DFT results

Q: What does SevenNet-l3i5 (machine-learned potential) give for CuCr4VS8 (F-43m) (remark: not the ground state)?
A: The frequency of the lowest Γ-point optical mode (negative values denote imaginary frequencies) is 112.2 1/cm.